Computed values

[DFT-PBE] TaTiSi2 in R-3m: D(E) averaged from about 0.2 eV below to about 0.2 eV above EF = 0.606 states/eV per atom, mean Fermi velocity ⟨vF⟩ = 4.121 10⁵ m/s
[DFT-PBEsol] LaIrSi3 in I4mm, -1% biaxial strain in the (001) plane: D(E) averaged from about 0.2 eV below to about 0.2 eV above EF = 0.316 states/eV per atom, total energy per atom referenced to zero strain = 2.600 meV per atom, ⟨σ∥⟩ (tension positive) = -2.384 GPa
[DFT (r2SCAN)] ordered Hf0.25Ti0.75Si in Pm: D(E) averaged from about 0.2 eV below to about 0.2 eV above EF = 0.270 states/eV per atom
[DFT-PBE] La2ScTiO6 in Fm-3m: D(E) averaged from about 0.2 eV below to about 0.2 eV above EF = 0.468 states/eV per atom
[DFT (LDA)] magnesium silver antimonide (MgAgSb) in F-43m, +1.2% biaxial strain parallel to (001): D(E) averaged from about 0.2 eV below to about 0.2 eV above EF = 0.169 states/eV per atom, mean Fermi velocity ⟨vF⟩ = 7.176 10⁵ m/s
[DFT (r2SCAN)] Ti2CoCu in P4/mmm, uniaxial strain ∥ [100]: +2%, transverse dimensions constant: D(E) averaged from about 0.2 eV below to about 0.2 eV above EF = 1.091 states/eV per atom, mean Fermi velocity ⟨vF⟩ = 2.540 10⁵ m/s, total energy per atom referenced to zero strain = 4.085 meV per atom, axial stress under uniaxial loading (tensile positive) = 4.743 GPa
[DFT-PBE] GeIn2S2Te2 in I-4m2, on the lattice of GeBi2S2Te2 (remark: doubtful): D(E) averaged from about 0.2 eV below to about 0.2 eV above EF = 0.446 states/eV per atom
[revPBE] AuAgGa2 in Fm-3m, at p = 3 GPa: D(E) averaged from about 0.2 eV below to about 0.2 eV above EF = 0.370 states/eV per atom, mean Fermi velocity ⟨vF⟩ = 11.43 10⁵ m/s
[SCAN] rock salt lanthanum monosulfide in Fm-3m: D(E) averaged from about 0.2 eV below to about 0.2 eV above EF = 0.534 states/eV per atom, mean Fermi velocity ⟨vF⟩ = 7.502 10⁵ m/s
[r²SCAN+rVV10] AuIn in P4/mmm, started as P4/mmm: D(E) averaged from about 0.2 eV below to about 0.2 eV above EF = 0.263 states/eV per atom, mean Fermi velocity ⟨vF⟩ = 13.03 10⁵ m/s, elastic constant C11 = 103.0 GPa, elastic constant C12 = 81.89 GPa, elastic constant C13 = 79.48 GPa, elastic constant C33 = 174.9 GPa
[PBE+SOC] ordered CdSe0.25S0.75 in Pm-3m (remark: doubtful): D(E) averaged from about 0.2 eV below to about 0.2 eV above EF = 0.052 states/eV per atom
[PW91] Heusler Ni2MnSn in Fm-3m: D(E) averaged from about 0.2 eV below to about 0.2 eV above EF = 0.652 states/eV per atom, mean Fermi velocity ⟨vF⟩ = 4.458 10⁵ m/s, spin polarization around the Fermi energy = -28.90 %, maximum local spin moment = 3.389 Bohr magnetons